Calculated properties

In4BiAs2 (P1) by PET-OMat-S (machine-learned potential) → shear modulus (Hill average) 9.08 GPa, Young's modulus (Hill average) 24.72 GPa, Poisson's ratio (Hill average) 0.361, longitudinal speed of sound in a polycrystal 2.535 km/s, transverse speed of sound in a polycrystal 1.182 km/s, elastic Debye temperature 127.7 K
TaNiCo2 (P4/mmm) by PET-OMat-S (machine-learned potential) → shear modulus (Hill average) 115.5 GPa, Young's modulus (Hill average) 295.1 GPa, elastic constant C11 326.7 GPa, elastic constant C12 151.8 GPa, elastic constant C13 177.4 GPa, elastic constant C33 325.6 GPa
CoIn3Ni4 (P4/mmm) by PET-OMat-S (machine-learned potential) → shear modulus (Hill average) 35.49 GPa, Young's modulus (Hill average) 97.34 GPa, elastic constant C11 141.8 GPa, elastic constant C12 124.0 GPa, elastic constant C13 112.5 GPa, elastic constant C33 154.0 GPa
TiMo (Pmmn) by PET-OMat-S (machine-learned potential) → shear modulus (Hill average) 55.08 GPa, Young's modulus (Hill average) 148.2 GPa, Poisson's ratio (Hill average) 0.345, longitudinal speed of sound in a polycrystal 5.631 km/s, transverse speed of sound in a polycrystal 2.736 km/s, elastic Debye temperature 361.5 K
Hg2SiSe4 (I-42m), cell parameters taken from Hg2SiS4 by MACE-MPA-0 (machine-learned potential) → shear modulus (Hill average) 8.26 GPa, Young's modulus (Hill average) 23.55 GPa, elastic constant C11 69.24 GPa, elastic constant C12 43.82 GPa, elastic constant C13 51.52 GPa, elastic constant C33 51.72 GPa
Y3LuS4Te2 (P-1), P-1 order with 43% unlike pairs by PET-OMAD-S+D3(BJ) (machine-learned potential) → shear modulus (Hill average) 23.65 GPa, Young's modulus (Hill average) 60.73 GPa, highest zone-centre vibration of the computed cell 341.2 cm⁻¹, energy relative to the C2 order 1.198 meV/atom, Poisson's ratio (Hill average) 0.284, longitudinal speed of sound in a polycrystal 3.968 km/s
B1 barium monosulfide by LDA → shear modulus (Hill average) 27.57 GPa, Young's modulus (Hill average) 70.09 GPa, elastic constant C11 116.8 GPa, elastic constant C12 18.16 GPa, elastic constant C44 18.29 GPa
SrMg3PbN4 (Cm) by PBEsol → shear modulus (Hill average) 32.20 GPa, Young's modulus (Hill average) 86.44 GPa, Poisson's ratio (Hill average) 0.342, longitudinal speed of sound in a polycrystal 5.002 km/s, transverse speed of sound in a polycrystal 2.450 km/s
NdBiTe (P4/nmm) by PET-OMat-S (machine-learned potential) → shear modulus (Hill average) 27.65 GPa, Young's modulus (Hill average) 69.83 GPa, elastic constant C11 87.13 GPa, elastic constant C12 51.26 GPa, elastic constant C13 22.17 GPa, elastic constant C33 81.33 GPa
CdHg3MgSe5 (Imm2) by PET-MAD-S 1.6 (machine-learned potential) → shear modulus (Hill average) 14.00 GPa, Young's modulus (Hill average) 38.19 GPa, Poisson's ratio (Hill average) 0.364, longitudinal speed of sound in a polycrystal 3.167 km/s, transverse speed of sound in a polycrystal 1.466 km/s, elastic Debye temperature 160.2 K
CaZn (Pm-3m) by PET-OMat-S (machine-learned potential) → shear modulus (Hill average) 21.46 GPa, Young's modulus (Hill average) 52.05 GPa, elastic constant C11 52.51 GPa, elastic constant C12 19.09 GPa, elastic constant C44 25.37 GPa, Poisson's ratio (Hill average) 0.213
BaMgAg2Al (F222), atomic ordering with F222 symmetry by PET-OMAD-S (machine-learned potential) → shear modulus (Hill average) 12.54 GPa, Young's modulus (Hill average) 34.40 GPa, highest zone-centre vibration of the computed cell 227.1 cm⁻¹, energy relative to the I-4m2 order -0.088 meV/atom, Poisson's ratio (Hill average) 0.372, longitudinal speed of sound in a polycrystal 3.330 km/s
FeIr4Si2 (R-3m) by PET-OMat-S (machine-learned potential) → shear modulus (Hill average) 91.81 GPa, Young's modulus (Hill average) 243.6 GPa, elastic constant C11 358.9 GPa, elastic constant C12 172.8 GPa, elastic constant C13 186.2 GPa, elastic constant C33 302.4 GPa
RuIrNi3Al5 (P4mm) by PET-OMat-S (machine-learned potential) → shear modulus (Hill average) 93.05 GPa, Young's modulus (Hill average) 237.7 GPa, elastic constant C11 268.2 GPa, elastic constant C12 129.1 GPa, elastic constant C13 135.6 GPa, elastic constant C33 265.5 GPa
In6AlAs2P5 (Cm) by SevenNet-0 (machine-learned potential) → shear modulus (Hill average) 27.66 GPa, Young's modulus (Hill average) 71.59 GPa, Poisson's ratio (Hill average) 0.294, Vickers hardness (empirical estimate) 4.177 GPa, longitudinal speed of sound in a polycrystal 4.537 km/s, transverse speed of sound in a polycrystal 2.451 km/s
Hg3Zn2Te5 (Cm) by PET-OMat-S (machine-learned potential) → shear modulus (Hill average) 16.23 GPa, Young's modulus (Hill average) 42.29 GPa, Poisson's ratio (Hill average) 0.303, longitudinal speed of sound in a polycrystal 2.918 km/s, transverse speed of sound in a polycrystal 1.552 km/s, elastic Debye temperature 159.7 K
Cd2Mg2SeTe3 (P3m1) by SevenNet-l3i5 (machine-learned potential) → shear modulus (Hill average) 12.23 GPa, Young's modulus (Hill average) 32.90 GPa, elastic constant C11 52.71 GPa, elastic constant C12 30.39 GPa, elastic constant C13 23.62 GPa, elastic constant C33 58.27 GPa
IrCoGe2Si2 (R-3m) by MACE-MPA-0 (machine-learned potential) → shear modulus (Hill average) 33.99 GPa, Young's modulus (Hill average) 95.25 GPa, elastic constant C11 198.2 GPa, elastic constant C12 131.0 GPa, elastic constant C13 145.5 GPa, elastic constant C33 209.8 GPa
CsInBiH (P3m1) by r²SCAN+rVV10 → shear modulus (Hill average) 13.06 GPa, Young's modulus (Hill average) 32.81 GPa, elastic constant C11 53.79 GPa, elastic constant C12 17.42 GPa, elastic constant C13 13.07 GPa
TiCu6Al5 (Cmmm) by PET-MAD-S 1.6 (machine-learned potential) (remark: doubtful: it relaxed to a cell whose proportions differ from the given one's by over 8%) → shear modulus (Hill average) 40.32 GPa, Young's modulus (Hill average) 109.3 GPa, Poisson's ratio (Hill average) 0.356, longitudinal speed of sound in a polycrystal 5.519 km/s, transverse speed of sound in a polycrystal 2.609 km/s, elastic Debye temperature 370.0 K
LiNaBi2Te4 (P2/m) by r2SCAN → shear modulus (Hill average) 18.65 GPa, Young's modulus (Hill average) 46.62 GPa, Poisson's ratio (Hill average) 0.250, longitudinal speed of sound in a polycrystal 2.976 km/s, transverse speed of sound in a polycrystal 1.719 km/s
massicot (plumbous oxide) by r²SCAN+D3(BJ) → shear modulus (Hill average) 13.75 GPa, Young's modulus (Hill average) 35.49 GPa, Poisson's ratio (Hill average) 0.291
In5AlN3As3 (P3m1) by PET-OMAD-S (machine-learned potential) → shear modulus (Hill average) 26.70 GPa, Young's modulus (Hill average) 72.02 GPa, elastic constant C11 115.1 GPa, elastic constant C12 59.22 GPa, elastic constant C13 55.09 GPa, elastic constant C33 148.8 GPa
Mn4FeRu3Ni4Sn4 (P-43m) by MACE-MPA-0 (machine-learned potential) → shear modulus (Hill average) 42.56 GPa, Young's modulus (Hill average) 117.2 GPa, elastic constant C11 177.7 GPa, elastic constant C12 149.7 GPa, elastic constant C44 85.66 GPa, Poisson's ratio (Hill average) 0.377